DFT results

Within r2SCAN meta-GGA, a Zn atom (bonded to 4 O; 2.81 Å from the defect) at interstitial H (charge -1; as a hydroxyl; nearest metals Ga at 2.3 Å, Zn at 2.5 Å, Ga at 2.8 Å, Zn at 2.8 Å and Ga at 2.9 Å) in amorphous In-Ga-Zn oxide (In:Ga:Zn = 1:3:2) (remark: not checked against measurements; a learned potential made the glass; metals trap two of the electrons, and in HSE06 such forms are almost never as stable as charge +1; without the cell's charged background, about 0.2 eV higher per unit of positive charge; with the core hole its sign may differ) is found to have an initial-state contribution to the Zn 1s binding energy shift from the average over Zn atoms in the defect-free film of -0.03 eV and an initial-state ΔBE(Zn 1s) vs. the same atom without the defect of 0.01 eV.